DFT results

Q: What does DFT-r2SCAN give for monoclinic BaSr₂Nb₄O₈Te (space group P2₁/m, monoclinic)?
A: The heat of formation is -2.73 eV atom⁻¹.

Q: What does HSE06+D3 give for tetragonal AgCu₂AsSe₄ (space group I4̄2m, tetragonal)?
A: The heat of formation is -0.15 eV atom⁻¹.